Simulation summary

[PBEsol ΔSCF on r2SCAN geometries] corundum (aluminium oxide), complex of substitutional La on the Al site and substitutional La on the Al site (La_Al–La_Al), charge 0, atom: Al with 6 O at 1.83 to 2.12 Å, 4.7 Å from the defect (remark: such values missed their lab check, which had only other elements): Al 2p core-level shift relative to the perfect crystal = 0.26 eV